At the TASK level, V_O–S complex near the a-Al2O3/a-InGaZnO4 interface (5.1 Å deep in a-Al2O3, measured from interface 1) (remark: one site in one model; shallow levels aren't counted; includes a wider rearrangement of the stack) shows an equilibrium charge state for E_F = E_VBM of a-InGaZnO4 of 4 e and a stable charge state with the Fermi level at the conduction band minimum of a-InGaZnO4 of 0.00 e.
At the r2SCAN level, V_O–S complex near the a-SiO2/a-InGaZnO4 interface (0.8 Å deep in a-InGaZnO4, measured from interface 1) (remark: one site in one model; shallow levels aren't counted; includes a wider rearrangement of the stack) shows an equilibrium charge state for E_F = E_VBM of a-InGaZnO4 of 4 e and a stable charge state with the Fermi level at the conduction band minimum of a-InGaZnO4 of 0.00 e.